DFT results

Ba5Sb2 in C2/c / r2SCAN+rVV10 / formation enthalpy: -0.94 eV per atom